Computed values

- 2-atom bismuth cluster on the bare (0001) face of β-Si3N4, most stable three-dimensional or standing geometry: r2SCAN+rVV10 (remark: the surface is metastable, as it has a lower form) shortest Bi-Bi distance in the cluster 2.63 Å, distance to the nearest surface N atom 2.51 Å, total Bader charge of the cluster 0.26 e, μ_spin(cluster), Hirshfeld 0.0 μB, cluster–substrate binding energy excluding the relaxation of the detached cluster (positive = bound) 1.30 eV
- Bi_3 cluster on 1L-MoSe2, most stable three-dimensional or standing geometry: r2SCAN+rVV10 shortest Bi-Bi distance in the cluster 2.86 Å, distance to the nearest surface Se atom 3.51 Å, total Bader charge of the cluster 0.18 e, μ_spin(cluster), Hirshfeld 2.5 μB, cluster–substrate binding energy excluding the relaxation of the detached cluster (positive = bound) 0.67 eV